DFT results

orthorhombic Ag2CdVF7 (Imma, No. 74) / PBE+U / lattice parameter along the a axis: 7.868 Å / unit-cell parameter b: 11.02 Å / c lattice constant: 7.922 Å
rhombohedral TaWMoP3 (R3, No. 146) / AM05 (remark: doubtful: it includes the strain energy of another functional's geometry) / heat of formation: -0.7 eV per atom
monoclinic MgCd2ZnTe4 (Cm, No. 8), uniaxial strain ε = +1% along [001] / DFT (PBE) / volume: 34 Å³/atom
rhombohedral HfVO4 (R-3m, No. 166) / r2SCAN meta-GGA / volume: 10 Å³/atom
monoclinic SrZrNi4P4 (C2/m, No. 12), under an applied pressure of 3 GPa / DFT (PBE) / DOS within ~0.2 eV of E_F: 0.321 states/eV per atom
Cs2IBr (Fm-3m) / SevenNet-0 (machine-learned potential) / frequency of the lowest Γ-point optical mode (negative values denote imaginary frequencies): 18.21 cm-1
monoclinic Ge4SSe2Te (Pm, No. 6), uniaxial strain ε = +3% along [010] / GLLB-SC / directional harmonic mean hole mass ⟨1/m_h*⟩⁻¹: 0.357 m_e
hexagonal AuHg (P63/mmc, No. 194) / DFT (PBEsol) / frequency of the lowest Γ-point optical mode (negative values denote imaginary frequencies): 71.28 cm-1